Crystal; Symmetry; Case; Method; Remark; Result
CH3O-covered Al/Cu-terminated η2-CuAl(001) surface (axes b < c < a); -; A = 1.23 nm²; rev-vdW-DF2; "not checked against measurements; the surface itself rearranges"; "average formation energy per adsorbate at a coverage of 4.1 nm⁻², relative to gas-phase CH4, H2O and H2 -0.38 eV; average formation energy per adsorbate at a coverage of 5.7 nm⁻², relative to gas-phase CH4, H2O and H2 -0.32 eV"
unpassivated Si(111)-2×2 surface with silicon adatoms; -; "reaction In(CH3)3(g) → In(CH3)2* + CH3* (dissociative adsorption; In(CH3)2 goes to the Si rest atom and CH3 to the Si adatom) at an adatom and the nearest rest atom (bare Si and bare Si), surface supercell of 1.54 nm²"; transition-state theory on rev-vdW-DF2//r2SCAN+rVV10; r2SCAN+rVV10 missed its lab check on barriers; "log10(k/s⁻¹) from the adsorbed state at 400 °C 12.0; log10(k/s⁻¹) from the adsorbed state at 600 °C 12.1; log10(k/s⁻¹) from the adsorbed state at 800 °C 12.2; log10(k/s⁻¹) from the adsorbed state at 1000 °C 12.2"
clean m-ZrO2(-111); -; "F atom (bonded to W; F-W 1.85 Å) of intact adsorbed WF6, surface coverage 0.75 nm⁻²"; HSE06 ΔSCF on r2SCAN+rVV10 geometries; "not checked against measurements; at best metastable, as a reacted form is lower; less sure, as electrons probably drifted into a level that the hole pulls down"; EB(F 1s) − EB(F 1s, F bonded to W in WF6 gas) -2.80 eV
amorphous InGaZnO_x (In/Ga/Zn molar ratio 1/1/2); -; "Ga atom (bonded to 4 O; 3.99 Å from the defect) at an O vacancy holding one H (charge +1; as H on metal; the missing O was bonded to 1 Ga and 3 Zn; nearest metals Zn at 1.8 Å, Zn at 1.8 Å, Zn at 2.2 Å, Ga at 2.7 Å and Zn at 3.3 Å)"; r2SCAN meta-GGA; "such values missed their lab check; a learned potential made the glass; the sign means little, as η is near 1"; "C_Q(⁷¹Ga) -12.3 MHz; quadrupole asymmetry parameter η 0.98"
otherwise clean GaN(10-10); -; "reaction NH3(g) + CH3* → NH2* + CH4(g) (exchange with a surface group; the molecule's H atom bonds to the surface group's C atom, and the rest of the molecule stays on the surface) at a surface Ga atom, a neighbouring N bears H, 1.32 nm² cell"; rev-vdW-DF2//r2SCAN+rVV10; "not checked against measurements; a higher saddle may lie on the way; the barrier may be largely the molecule's release from another site; the saddle covers only a later part of the step"; "forward reaction barrier from the adsorbed state 1.47 eV; apparent barrier referenced to separated reactants -0.06 eV"
Zn adatom on a free-standing GaSe monolayer containing a single top-layer Se vacancy; -; -; r2SCAN+rVV10; "this method missed its lab check; may not be converged; a lower state that displaces an atom of the sheet isn't counted"; "binding strength at the deepest site, measured from the isolated atom (positive if bound) 0.96 eV; adsorption energy at the most stable site relative to bulk Zn, negative if more stable than the bulk 0.72 eV; lowest-energy-site energy with respect to an adatom on the pristine monolayer -0.83 eV"
Zn4SeS3; No. 215; Br atom occupying a S lattice site, ordered phase of the alloy; r2SCAN with HSE06 band edges; this method missed its lab check; "highest thermodynamically stable charge state 1 e; lowest stable charge state 0.00 e"
amorphous InGaZnO_x (In/Ga/Zn molar ratio 10/1/1); -; "O atom (bonded to 3 In and 1 Zn; 2.53 Å from the defect) at an O vacancy (charge +2; the missing O was bonded to 4 In; nearest metals In at 2.1 Å, In at 2.2 Å, In at 2.5 Å, In at 2.6 Å and Zn at 3.4 Å)"; r2SCAN meta-GGA; "not checked against measurements; a learned potential made the glass; without the cell's charged background, about 0.2 eV higher per unit of positive charge; with the core hole its sign may differ"; "initial-state O 1s binding energy relative to the average for oxygen in the defect-free film 0.32 eV; initial-state chemical shift of the O 1s XPS binding energy from the same atom's defect-free value 0.34 eV"
diffusion of silver along the Σ5 (310)[001] symmetrical tilt grain boundary in body-centered cubic molybdenum; -; -; RPBE; the same calculation in r2SCAN missed its lab check; ΔE_seg (reference: most stable solute site in bulk Mo, negative = segregation favored) -0.69 eV
RuTi; Pm-3m; F trapped at a vacancy of Ru, F next to 1 Ru and 4 Ti; r2SCAN meta-GGA; not checked against measurements; "interstitial F–vacancy binding energy without zero-point correction (positive = attractive) 3.55 eV; binding energy Eb between the vacancy and the F interstitial (zero-point vibrations included, positive if binding is favourable) 3.55 eV"
aqueous cleavage of the In-O bond of In(OH)2(H2O)-OGa(OH)2(H2O) (a cluster model of an oxide of In, Ga, Zn or Sn, such as IGZO or ITO) by H2O2 (keeping its O-O bond); -; 3 added explicit waters, c(etchant) = 1 mol/L, via initial addition of the new group to the metal; ωB97M-V/C-PCM//B3LYP-D4; "this method missed its lab check; includes the metal's uptake of water; the metal may hold too few waters; forms with a further bridge, which can be much lower, were left out"; Gibbs free energy of the product complex relative to the separated reactants at 25 °C -38.0 kJ/mol
amorphous Ga-Zn oxide (Ga:Zn = 5:1); -; Ga atom (bonded to 4 O at 1.80 to 1.88 Å) (the lower in coupling of 2 such), defect-free, quenched sample 7; r2SCAN with semicore states; "such values missed their lab check; a learned potential made the glass"; C_Q(⁷¹Ga) -18.7 MHz